First-principles data

bare Pnma-NiSi(010) (shortest cell edge along b), surface Si atom (bonded to 4 Ni and Si, and to O of the adsorbate; 0.1 Å above the adsorbate-free surface's top heavy atom) beside intact adsorbed acetone, coverage 0.89 per nm²
functional: RPBE ΔSCF on r2SCAN+rVV10 geometries
remark: its lab check passed, but had no case like this; the thin slab distorts; the surface is metastable, as it has a lower form
core-level Si 2p3/2 binding energy (from the Fermi level, calibrated to one measured line): 99.83 eV
core-level Si 2p3/2 binding-energy shift (relative to the substrate's own line): 0.15 eV

clean β-Si3N4(0001) surface, surface Si atom (bonded to 3 N, and to S of the adsorbate; 0.3 Å below the adsorbate-free surface's top heavy atom) beside intact adsorbed H2S, coverage 0.67 per nm²
functional: HSE06 ΔSCF on r2SCAN+rVV10 geometries
remark: its lab check passed, but had no case like this; the surface is metastable, as it has a lower form; at best metastable, as a reacted form is lower
core-level Si 2p3/2 binding energy (from the vacuum level of the adsorbate-free surface, calibrated to one measured line): 107.07 eV
core-level Si 2p3/2 binding-energy shift (relative to the substrate's own line): 0.26 eV